First-principles data

HSE06 gives LaAgSi [I4_1md, tetragonal] (ε_biax = +2.4% in the (001) plane) a lowest optical phonon at the zone centre (negative if imaginary) of 58.89 cm⁻¹.